DFT results

1. Hf₄GaGeC₂ in No. 187: rSCAN (remark: doubtful: it includes the strain energy of another functional's geometry) heat of formation -0.93 eV atom⁻¹